Computed values

| Crystal | Symmetry | System | Method | Specific surface energy [J/m2] |
|---|---|---|---|---|
| lithium silver molybdenum oxide (LiAgMoO₄) | I-4 | (100) slab, 5.0 Å thin film | DFT-r2SCAN | 0.33 |